DFT results

r2SCAN+rVV10 shifted to the HSE06 gap gives rhombohedral CsTl₂ScCl₆ (space group R-3) an absorption threshold for vertical transitions at α = 1 μm⁻¹ of 4.97 eV, a calculated absorption onset relative to the band gap of 0.02 eV, an absorption threshold for vertical transitions at α = 10 μm⁻¹ of 5.09 eV, an α_direct at λ = 589 nm of 0.00 per μm and an ideal solar cell efficiency η (thickness L = 0.5 μm, direct absorption) of 0.0 %.

r2SCAN shifted to the HSE06 gap predicts that monoclinic ordered K₀.₅Li₁.₅O (space group P2₁/c) has an absorption threshold for vertical transitions at α = 1 μm⁻¹ of 4.84 eV, a calculated absorption onset relative to the band gap of 0.06 eV, an absorption threshold for vertical transitions at α = 10 μm⁻¹ of 5.52 eV, an α_direct at λ = 589 nm of 0.00 per μm and an ideal solar cell efficiency η (thickness L = 0.5 μm, direct absorption) of 0.0 %.

r2SCAN+U shifted to the HSE06 gap gives orthorhombic CaFe₂O₄ (space group Cmcm) an absorption threshold for vertical transitions at α = 1 μm⁻¹ of 3.31 eV, a calculated absorption onset relative to the band gap of 0.32 eV, an absorption threshold for vertical transitions at α = 10 μm⁻¹ of 3.66 eV, an α_direct at λ = 589 nm of 0.00 per μm and an ideal solar cell efficiency η (thickness L = 0.5 μm, direct absorption) of 1.9 %.

r2SCAN+rVV10 shifted to the HSE06 gap predicts that monoclinic C₄H₁₀N₄S₂ (space group P2₁/c) has an absorption threshold for vertical transitions at α = 1 μm⁻¹ of 5.75 eV, a calculated absorption onset relative to the band gap of 0.04 eV, an absorption threshold for vertical transitions at α = 10 μm⁻¹ of 5.83 eV, an α_direct at λ = 589 nm of 0.00 per μm and an ideal solar cell efficiency η (thickness L = 0.5 μm, direct absorption) of 0.0 %.

r2SCAN shifted to the HSE06 gap predicts that H-LaBO₃ has an absorption threshold for vertical transitions at α = 1 μm⁻¹ of 6.85 eV, a calculated absorption onset relative to the band gap of 0.59 eV, an absorption threshold for vertical transitions at α = 10 μm⁻¹ of 7.25 eV, an α_direct at λ = 589 nm of 0.00 per μm and an ideal solar cell efficiency η (thickness L = 0.5 μm, direct absorption) of 0.0 %.

r2SCAN shifted to the HSE06 gap predicts that rhombohedral SrPa(BO₃)₂ (space group R-3) has an absorption threshold for vertical transitions at α = 1 μm⁻¹ of 3.80 eV, a calculated absorption onset relative to the band gap of 0.78 eV, an absorption threshold for vertical transitions at α = 10 μm⁻¹ of 5.16 eV, an α_direct at λ = 589 nm of 0.00 per μm and an ideal solar cell efficiency η (thickness L = 0.5 μm, direct absorption) of 0.9 %.

r2SCAN+U shifted to the HSE06 gap predicts that orthorhombic BaCo₂O₄ (space group Pmmn) has an absorption threshold for vertical transitions at α = 1 μm⁻¹ of 3.99 eV, a calculated absorption onset relative to the band gap of 0.27 eV, an absorption threshold for vertical transitions at α = 10 μm⁻¹ of 4.21 eV, an α_direct at λ = 589 nm of 0.00 per μm and an ideal solar cell efficiency η (thickness L = 0.5 μm, direct absorption) of 0.0 %.

r2SCAN shifted to the HSE06 gap gives monoclinic K₂Li₂PbO₄ (space group C2/m) an absorption threshold for vertical transitions at α = 1 μm⁻¹ of 3.29 eV, a calculated absorption onset relative to the band gap of 0.27 eV, an absorption threshold for vertical transitions at α = 10 μm⁻¹ of 3.74 eV, an α_direct at λ = 589 nm of 0.00 per μm and an ideal solar cell efficiency η (thickness L = 0.5 μm, direct absorption) of 2.2 %.

r2SCAN+U shifted to the HSE06 gap gives triclinic CoVO₃ (space group P-1) an absorption threshold for vertical transitions at α = 1 μm⁻¹ of 2.77 eV, a calculated absorption onset relative to the band gap of 0.03 eV, an absorption threshold for vertical transitions at α = 10 μm⁻¹ of 3.69 eV, an α_direct at λ = 589 nm of 0.00 per μm and an ideal solar cell efficiency η (thickness L = 0.5 μm, direct absorption) of 7.2 %.

r2SCAN+rVV10 shifted to the HSE06 gap predicts that monoclinic C₄H₆O₇Sr (space group P2₁) has an absorption threshold for vertical transitions at α = 1 μm⁻¹ of 6.71 eV, a calculated absorption onset relative to the band gap of 0.19 eV, an absorption threshold for vertical transitions at α = 10 μm⁻¹ of 6.95 eV, an α_direct at λ = 589 nm of 0.00 per μm and an ideal solar cell efficiency η (thickness L = 0.5 μm, direct absorption) of 0.0 %.

r2SCAN shifted to the HSE06 gap predicts that monoclinic Li₃PmBi₂S₆ (space group C2/m) (remark: 4f levels left out) has an absorption threshold for vertical transitions at α = 1 μm⁻¹ of 3.12 eV, a calculated absorption onset relative to the band gap of 0.42 eV, an absorption threshold for vertical transitions at α = 10 μm⁻¹ of 3.33 eV, an α_direct at λ = 589 nm of 0.00 per μm and an ideal solar cell efficiency η (thickness L = 0.5 μm, direct absorption) of 3.0 %.

r2SCAN shifted to the HSE06 gap gives triclinic Ca₂AgHgF₈ (space group P-1) an absorption threshold for vertical transitions at α = 1 μm⁻¹ of 3.09 eV, a calculated absorption onset relative to the band gap of 0.02 eV, an absorption threshold for vertical transitions at α = 10 μm⁻¹ of 4.77 eV, an α_direct at λ = 589 nm of 0.00 per μm and an ideal solar cell efficiency η (thickness L = 0.5 μm, direct absorption) of 2.9 %.

r2SCAN shifted to the HSE06 gap gives tetragonal Cs₂AgNbO₄ (space group I-4) an absorption threshold for vertical transitions at α = 1 μm⁻¹ of 4.79 eV, a calculated absorption onset relative to the band gap of 0.79 eV, an absorption threshold for vertical transitions at α = 10 μm⁻¹ of 5.81 eV, an α_direct at λ = 589 nm of 0.00 per μm and an ideal solar cell efficiency η (thickness L = 0.5 μm, direct absorption) of 0.0 %.

r2SCAN+U shifted to the HSE06 gap predicts that monoclinic CoP₂O₆ (space group C2/c) has an absorption threshold for vertical transitions at α = 1 μm⁻¹ of 5.04 eV, a calculated absorption onset relative to the band gap of 0.13 eV, an absorption threshold for vertical transitions at α = 10 μm⁻¹ of 7.22 eV, an α_direct at λ = 589 nm of 0.00 per μm and an ideal solar cell efficiency η (thickness L = 0.5 μm, direct absorption) of 0.0 %.

r2SCAN shifted to the HSE06 gap + SOC predicts that orthorhombic ordered Cs₀.₂K₀.₈I (space group Immm) has an absorption threshold for vertical transitions at α = 1 μm⁻¹ of 4.66 eV, a calculated absorption onset relative to the band gap of 0.03 eV, an absorption threshold for vertical transitions at α = 10 μm⁻¹ of 5.51 eV, an α_direct at λ = 589 nm of 0.00 per μm and an ideal solar cell efficiency η (thickness L = 0.5 μm, direct absorption) of 0.0 %.

r2SCAN+rVV10 shifted to the HSE06 gap gives C18H18N4NiO6 (space group P-1) an absorption threshold for vertical transitions at α = 1 μm⁻¹ of 3.55 eV, a calculated absorption onset relative to the band gap of 0.13 eV, an absorption threshold for vertical transitions at α = 10 μm⁻¹ of 5.22 eV, an α_direct at λ = 589 nm of 0.00 per μm and an ideal solar cell efficiency η (thickness L = 0.5 μm, direct absorption) of 0.9 %.

r2SCAN shifted to the HSE06 gap predicts that monoclinic SrMoO₃(HAsO₄)·H₂O (space group C2/c) has an absorption threshold for vertical transitions at α = 1 μm⁻¹ of 5.07 eV, a calculated absorption onset relative to the band gap of 0.30 eV, an absorption threshold for vertical transitions at α = 10 μm⁻¹ of 5.25 eV, an α_direct at λ = 589 nm of 0.00 per μm and an ideal solar cell efficiency η (thickness L = 0.5 μm, direct absorption) of 0.0 %.

r2SCAN+rVV10 shifted to the HSE06 gap predicts that triclinic C₉H₁₄BrCl₃ (space group P-1) has an absorption threshold for vertical transitions at α = 1 μm⁻¹ of 5.60 eV, a calculated absorption onset relative to the band gap of 0.06 eV, an absorption threshold for vertical transitions at α = 10 μm⁻¹ of 6.66 eV, an α_direct at λ = 589 nm of 0.00 per μm and an ideal solar cell efficiency η (thickness L = 0.5 μm, direct absorption) of 0.0 %.

r2SCAN shifted to the HSE06 gap predicts that orthorhombic CaWO₄ (space group Cmc2₁) has an absorption threshold for vertical transitions at α = 1 μm⁻¹ of 4.08 eV, a calculated absorption onset relative to the band gap of 0.41 eV, an absorption threshold for vertical transitions at α = 10 μm⁻¹ of 4.53 eV, an α_direct at λ = 589 nm of 0.00 per μm and an ideal solar cell efficiency η (thickness L = 0.5 μm, direct absorption) of 0.0 %.

r2SCAN+rVV10 shifted to the HSE06 gap gives monoclinic K₃ScBr₆ (space group P2₁/c) an absorption threshold for vertical transitions at α = 1 μm⁻¹ of 4.86 eV, a calculated absorption onset relative to the band gap of 0.04 eV, an absorption threshold for vertical transitions at α = 10 μm⁻¹ of 4.95 eV, an α_direct at λ = 589 nm of 0.00 per μm and an ideal solar cell efficiency η (thickness L = 0.5 μm, direct absorption) of 0.0 %.

r2SCAN+rVV10 shifted to the HSE06 gap predicts that triclinic C₉H₁₀Cl₂CuN₂ (space group P-1) has an absorption threshold for vertical transitions at α = 1 μm⁻¹ of 3.12 eV, a calculated absorption onset relative to the band gap of 0.04 eV, an absorption threshold for vertical transitions at α = 10 μm⁻¹ of 3.64 eV, an α_direct at λ = 589 nm of 0.00 per μm and an ideal solar cell efficiency η (thickness L = 0.5 μm, direct absorption) of 3.0 %.

r2SCAN shifted to the HSE06 gap predicts that fassinaite (Pb₂(CO₃)(S₂O₃)) has an absorption threshold for vertical transitions at α = 1 μm⁻¹ of 4.42 eV, a calculated absorption onset relative to the band gap of 0.62 eV, an absorption threshold for vertical transitions at α = 10 μm⁻¹ of 4.64 eV, an α_direct at λ = 589 nm of 0.00 per μm and an ideal solar cell efficiency η (thickness L = 0.5 μm, direct absorption) of 0.0 %.

r2SCAN+rVV10 shifted to the HSE06 gap predicts that C26H46O4 (space group P-1) has an absorption threshold for vertical transitions at α = 1 μm⁻¹ of 4.64 eV, a calculated absorption onset relative to the band gap of 0.09 eV, an absorption threshold for vertical transitions at α = 10 μm⁻¹ of 4.65 eV, an α_direct at λ = 589 nm of 0.00 per μm and an ideal solar cell efficiency η (thickness L = 0.5 μm, direct absorption) of 0.0 %.

r2SCAN+rVV10 shifted to the HSE06 gap gives rhombohedral TlSrSBr (space group R3m) an absorption threshold for vertical transitions at α = 1 μm⁻¹ of 3.62 eV, a calculated absorption onset relative to the band gap of 0.22 eV, an absorption threshold for vertical transitions at α = 10 μm⁻¹ of 4.03 eV, an α_direct at λ = 589 nm of 0.00 per μm and an ideal solar cell efficiency η (thickness L = 0.5 μm, direct absorption) of 1.0 %.